First-principles data

ZrHfS (#44)
functional: DFT (r2SCAN)
Hf2S–Zr2S mixing energy (P63/mmc endmembers as reference): 1.539 meV/atom